rev-vdW-DF2 gives rhombohedral GePbPt₂Ti₂ (R3m) a m_e* of 0.75 mₑ. r²SCAN+D3(BJ) gives orthorhombic Ba₂OS₃Ti (Immm) a m_e* of 1.01 mₑ. DFT (r2SCAN) gives monoclinic BaSe₄SrTi (P2₁/m) a m_e* of 1.39 mₑ. r²SCAN+rVV10 gives orthorhombic Al₃As₅BGa (Imm2) a m_e* of 0.21 mₑ. DFT (PBEsol) gives orthorhombic ordered Mg₀.₅Cd₀.₅O (Pmmn) a m_e* of 0.21 mₑ. TASK predicts that Ba3ZrSnPbO9 (P3m1) has a m_e* of 0.36 mₑ. OFR2 predicts that monoclinic CdClO₂Sb (P2₁/m) has a m_e* of 0.75 mₑ. r²SCAN+D3(BJ) predicts that CsTiO6Cl (P312) has a m_e* of 0.86 mₑ. DFT (r2SCAN) predicts that orthorhombic Ag₂AuCs₄CuTe₄ (Imm2) has a m_e* of 0.05 mₑ. LDA+U predicts that rhombohedral Gd₆O₁₂Te (R3̄) has a m_e* of 0.72 mₑ. DFT (PBEsol) predicts that tetragonal Al₃As₂P (I4̄m2) (remark: doubtful) has a m_e* of 0.32 mₑ. rVV10 gives rhombohedral Sc₂Se₂Te (R3̄m) a m_e* of 0.77 mₑ. DFT (r2SCAN) gives tetragonal AuH₃K (I4/mmm) (remark: doubtful) a m_e* of 0.26 mₑ. DFT (r2SCAN) gives monoclinic OS₇Sc₄ (Cm) a m_e* of 0.62 mₑ. vdW-DF2 predicts that tetragonal Cl₅Cs₂Mo (P4/mmm) (remark: not the ground state; doubtful) has a m_e* of 0.51 mₑ. HISS predicts that tetragonal Ga₂N₄SnZn (I4̄) has a m_e* of 0.20 mₑ. DFT (r2SCAN) gives monoclinic AlInO₆Sc₂ (P2₁/c) a m_e* of 0.68 mₑ. DFT (r2SCAN) gives tetragonal Au₂O₅Sc₂Se₂Sr₃ (I4/mmm) a m_e* of 0.39 mₑ. hybrid DFT (HSE06) gives cubic AlBa₂BiO₆ (Fm3̄m) a m_e* of 0.19 mₑ. mBEEF predicts that tetragonal Ba₂H₄Pt (I4/mmm) has a m_e* of 0.55 mₑ. rMS-RPBEl predicts that tetragonal Cs₂I₅STa (I4mm) (remark: doubtful) has a m_e* of 1.67 mₑ. DFT (PBEsol) predicts that tetragonal I₆PoRb₂ (I4/m) has a m_e* of 0.49 mₑ. DFT (r2SCAN) predicts that trigonal BiLi₃O₉Ta₂ (P3̄m1) has a m_e* of 0.52 mₑ. DFT (PBEsol) gives K2CaMgAs2 (P-4m2) a m_e* of 0.17 mₑ. DFT (LDA) gives tetragonal Cu₂HfS₄Zn (I4̄2m) (remark: doubtful) a m_e* of 0.65 mₑ. PBEsol+D3(BJ) gives orthorhombic ordered Mg₀.₅Hg₀.₅S (Pmn2₁) a m_e* of 0.14 mₑ. DFT (PBEsol) gives monoclinic Ca₃Cd₂O₆Sr (C2) a m_e* of 0.31 mₑ. mBJ predicts that tetragonal Hg₂MgTe₄Zn (P4̄m2) has a m_e* of 0.12 mₑ. DFT (r2SCAN) gives tetragonal AlO₂SY (P4mm) a m_e* of 0.49 mₑ. WC predicts that trigonal GaNaS₂ (P3̄m1) has a m_e* of 0.44 mₑ. hybrid DFT (HSE06) gives monoclinic As₃B₂Ga₂Sb (Cm) a m_e* of 0.34 mₑ. TASK predicts that Ba2PtSe (R-3m) has a m_e* of 0.40 mₑ.